Calculated properties

## Nb(110) + 6.5 F/nm² (adsorbed on the bare surface), removal of one surface atom as NbF5(g), A = 0.92 nm² per surface cell
r2SCAN+rVV10 results
remark: not checked against measurements; an upper bound
removal energy at the easiest site found, with any ligands taken from the surface: 8.27 eV

## Ge(100)-(2×1), with one Cl on each dimer atom, after adsorbing 0.8 O per nm², removal of one surface atom as GeCl(g), 1.28 nm² cell
r2SCAN+rVV10 results
remark: not checked against measurements; a rebuilt layer, which a real surface needn't reach; an upper bound
removal energy at the easiest site found, with any ligands taken from the surface: 4.50 eV

## fluorinated anatase TiO$_{2}$(101) with 5.2 terminal and 5.2 bridging F per nm², after replacement of 5.2 O per nm² by 2 F each, removal of one surface atom as TiF4(g), A = 1.16 nm² per surface cell
r2SCAN+rVV10 results
remark: not checked against measurements; a rebuilt layer, which a real surface needn't reach; an upper bound
removal energy at the easiest site found, with any ligands taken from the surface: 4.13 eV

## Cl/Si$_{0.5}$Ge$_{0.5}$(100)-p(2×2) (buckled dimers) at 9.8 Cl nm⁻², from the clean surface, removal of one surface atom as SiCl3(g), A = 1.23 nm² per surface cell
r2SCAN+rVV10 results
remark: not checked against measurements; a rebuilt layer, which a real surface needn't reach; an upper bound; one random arrangement of the alloy
removal energy at the easiest site found, with any ligands taken from the surface: 2.30 eV

## diamond(100)-(2×1), with one H on each dimer atom, after replacing 15.8 H per nm² by F, removal of one surface atom as CF(g), A = 1.01 nm² per surface cell
HSE06//r2SCAN+rVV10 results
remark: not checked against measurements; an upper bound
removal energy at the easiest site found, with any ligands taken from the surface: 8.81 eV

## initially bare 4H-SiC(11-20), after adsorbing 11.2 H per nm², removal of one surface atom as SiH4(g), 1.07 nm² cell
HSE06//r2SCAN+rVV10 results
remark: not checked against measurements; an upper bound
removal energy at the easiest site found, with any ligands taken from the surface: 7.61 eV

## initially bare α-Al2O3(1-102), after replacing 1.6 O per nm² by 2 Cl each, removal of one surface atom as AlCl3(g), 1.22 nm² cell
HSE06//r2SCAN+rVV10 results
remark: not checked against measurements; a rebuilt layer, which a real surface needn't reach; an upper bound
removal energy at the easiest site found, with any ligands taken from the surface: 3.54 eV

## initially clean InP(110) after adsorption of 8.2 Br atoms per nm², removal of one surface atom as PBr3(g), A = 1.47 nm² per surface cell
r2SCAN+rVV10 results
remark: not checked against measurements; a rebuilt layer, which a real surface needn't reach; an upper bound
removal energy at the easiest site found, with any ligands taken from the surface: 4.36 eV

## Mo(110), with half a layer of O in threefold hollows (2×1), after adsorbing 10.7 Cl per nm², removal of one surface atom as MoO2Cl2(g), 1.12 nm² cell
RPBE//r2SCAN+rVV10 results
remark: not checked against measurements; a rebuilt layer, which a real surface needn't reach; an upper bound
removal energy at the easiest site found, with any ligands taken from the surface: 1.03 eV

## initially clean cubic TaN(100) after adsorption of 7.8 H atoms per nm², removal of one surface atom as TaH(g), A = 0.77 nm² per surface cell
r2SCAN+rVV10 results
remark: not checked against measurements; a rebuilt layer, which a real surface needn't reach; an upper bound; r2SCAN+rVV10's magnetism here may be an artefact; the starting surface has a lower form
removal energy at the easiest site found, with any ligands taken from the surface: 8.71 eV

## Ru(10$\bar{1}$0) + 13.1 S/nm² (adsorbed on the bare surface), removal of one surface atom as Ru(g), A = 0.92 nm² per surface cell
RPBE//r2SCAN+rVV10 results
remark: not checked against measurements; a rebuilt layer, which a real surface needn't reach; an upper bound; r2SCAN+rVV10's magnetism here may be an artefact
removal energy at the easiest site found, with any ligands taken from the surface: 6.93 eV

## restructured clean m-ZrO$_{2}$(001) after adsorption of 8.4 HF molecules per nm², removal of one surface atom as ZrF4(g), A = 1.07 nm² per surface cell
r2SCAN+rVV10 results
remark: not checked against measurements; a rebuilt layer, which a real surface needn't reach; an upper bound
removal energy at the easiest site found, with any ligands taken from the surface: 4.50 eV

## initially clean monoclinic WO$_{3}$(001) with 3.7 HCl per nm² adsorbed, removal of one surface atom as H2O(g), A = 1.08 nm² per surface cell
HSE06//r2SCAN+rVV10 results
remark: not checked against measurements; an upper bound
removal energy at the easiest site found, with any ligands taken from the surface: 1.90 eV

## initially clean GaAs(110) after adsorption of 11.8 Br atoms per nm², removal of one surface atom as AsBr3(g), A = 1.35 nm² per surface cell
r2SCAN+rVV10 results
remark: not checked against measurements; a rebuilt layer, which a real surface needn't reach; an upper bound
removal energy at the easiest site found, with any ligands taken from the surface: 1.64 eV

## Ag(100) + 18.1 O/nm² (adsorbed on the bare surface), removal of one surface atom as Ag(g), A = 1.33 nm² per surface cell
RPBE//r2SCAN+rVV10 results
remark: not checked against measurements; a rebuilt layer, which a real surface needn't reach; an upper bound; the slab may be too thin
removal energy at the easiest site found, with any ligands taken from the surface: 1.30 eV

## Au(100) + 3.0 S/nm² (adsorbed on the bare surface), removal of one surface atom as Au(g), A = 1.34 nm² per surface cell
rev-vdW-DF2//r2SCAN+rVV10 results
remark: not checked against measurements; an upper bound
removal energy at the easiest site found, with any ligands taken from the surface: 3.54 eV

## HCl-covered Si(100), 5.1 molecules/nm² adsorbed on the clean p(2×2) buckled-dimer reconstruction, removal of one surface atom as SiCl2(g), A = 1.18 nm² per surface cell
RPBE//r2SCAN+rVV10 results
remark: not checked against measurements; a rebuilt layer, which a real surface needn't reach; an upper bound
removal energy at the easiest site found, with any ligands taken from the surface: 1.20 eV

## Pd(100) + 13.2 Cl/nm² (adsorbed on the bare surface), removal of one surface atom as Pd(g), A = 1.21 nm² per surface cell
r2SCAN+rVV10 results
remark: not checked against measurements; a rebuilt layer, which a real surface needn't reach; an upper bound; its electronic state is in doubt; r2SCAN+rVV10's magnetism here may be an artefact
removal energy at the easiest site found, with any ligands taken from the surface: 4.50 eV

## initially bare HfN(100), after adsorbing 29.4 F per nm², removal of one surface atom as HfF4(g), 0.81 nm² cell
r2SCAN+rVV10 results
remark: not checked against measurements; a rebuilt layer, which a real surface needn't reach; an upper bound; the slab may be too thin
removal energy at the easiest site found, with any ligands taken from the surface: 3.57 eV

## amorphous HfO$_{2}$ with F (rearranged, 5.0 HF adsorbed per nm²), removal of one surface atom as HfF4(g), A = 1.20 nm² per surface cell
HSE06//r2SCAN+rVV10 results
remark: not checked against measurements; a rebuilt layer, which a real surface needn't reach; an upper bound; one patch of a glass that a learned potential made
removal energy at the easiest site found, with any ligands taken from the surface: 2.32 eV

## hydroxylated, reconstructed SrO-terminated (001) surface of tetragonal SrTiO$_{3}$, with OH bridging two Sr and lattice OH, after replacing 6.6 OH per nm² by F, removal of one surface atom as SrF2(g), A = 1.21 nm² per surface cell
r2SCAN+rVV10 results
remark: not checked against measurements; an upper bound
removal energy at the easiest site found, with any ligands taken from the surface: 4.39 eV

## HF/fluorinated Y$_{2}$O$_{3}$(111) (bixbyite, 3.1 HF per nm² adsorbed on a surface with 3.1 bridging F per nm²), removal of one surface atom as YF3(g), A = 1.94 nm² per surface cell
RPBE//r2SCAN+rVV10 results
remark: not checked against measurements; a rebuilt layer, which a real surface needn't reach; an upper bound
removal energy at the easiest site found, with any ligands taken from the surface: 5.24 eV

## initially clean NbN(100) after adsorption of 5.2 H atoms per nm², removal of one surface atom as NbH(g), A = 0.78 nm² per surface cell
r2SCAN+rVV10 results
remark: not checked against measurements; a rebuilt layer, which a real surface needn't reach; an upper bound
removal energy at the easiest site found, with any ligands taken from the surface: 7.93 eV

## initially bare α-quartz SiO2(0001), closed by siloxane bridges, after replacing 4.9 O per nm² by 2 Cl each, removal of one surface atom as SiCl4(g), 1.44 nm² cell
HSE06//r2SCAN+rVV10 results
remark: not checked against measurements; a rebuilt layer, which a real surface needn't reach; an upper bound
removal energy at the easiest site found, with any ligands taken from the surface: 0.66 eV

## W(100) + 30.0 F/nm² (adsorbed on the bare surface), removal of one surface atom as WF5(g), A = 0.80 nm² per surface cell
r2SCAN+rVV10 results
remark: not checked against measurements; a rebuilt layer, which a real surface needn't reach; an upper bound; r2SCAN+rVV10's magnetism here may be an artefact
removal energy at the easiest site found, with any ligands taken from the surface: 2.02 eV

## initially clean ZrN(100) after adsorption of 4.8 Cl atoms per nm², removal of one surface atom as ZrCl(g), A = 0.84 nm² per surface cell
RPBE//r2SCAN+rVV10 results
remark: not checked against measurements; an upper bound
removal energy at the easiest site found, with any ligands taken from the surface: 7.02 eV

## initially clean In$_{0.5}$Ga$_{0.5}$As(110) after adsorption of 5.5 Cl atoms per nm², removal of one surface atom as AsCl3(g), A = 1.46 nm² per surface cell
HSE06//r2SCAN+rVV10 results
remark: not checked against measurements; a rebuilt layer, which a real surface needn't reach; an upper bound; the alloy is an ordered stand-in
removal energy at the easiest site found, with any ligands taken from the surface: 3.10 eV